Computed values

* clean Ru(0001), C atom (in C5O5W; bonded to O and W; one of 3 alike) of the adsorbed product of the step W(CO)6 → W(CO)5* + CO*, coverage 0.99 per nm²: PBEsol ΔSCF on r2SCAN+rVV10 geometries (remark: its lab check passed, but had no case like this; the product may have lower forms) core-level C 1s binding energy (from the Fermi level, calibrated to one measured line) 285.92 eV
* clean Ta(110), C atom (in CH3; bonded to 3 H, and to 3 Ta of the surface; one of 2 alike) of reacted GaMe3 (split into CH3Ga (on Ta) and 2 × CH3 (on Ta)), coverage 0.81 per nm²: r2SCAN ΔSCF on r2SCAN+rVV10 geometries (remark: its lab check passed, but had no case like this; other products may be lower) core-level C 1s binding energy (from the Fermi level, calibrated to one measured line) 284.27 eV
* (001)-oriented anatase TiO2 after surface hydroxylation (4.7 × 10¹⁴ terminal OH groups/cm²), C atom (in C2H6Al; bonded to 3 H and Al; C-Al 1.97 Å) of the adsorbed product of the step O-H* + AlMe3 → O-AlMe2* + CH4, coverage 0.78 per nm²: r2SCAN ΔSCF on r2SCAN+rVV10 geometries (remark: its lab check passed, but had no case like this; the real surface's full reconstruction is left out; the product may have lower forms) core-level C 1s binding energy (from the vacuum level of the adsorbate-free surface, calibrated to one measured line) 288.36 eV
* β-Ga2O3 (010) surface without adsorbates, C atom (in C2H5; bonded to 2 H and C, and to Ga of the surface) of reacted ZnEt2 (split into C2H5Zn (on Ga and O) and C2H5 (on Ga)), coverage 0.73 per nm²: HSE06 ΔSCF on r2SCAN+rVV10 geometries (remark: its lab check passed, but had no case like this; the surface is metastable, as it has a lower form; other products may be lower) core-level C 1s binding energy (from the vacuum level of the adsorbate-free surface, calibrated to one measured line) 289.48 eV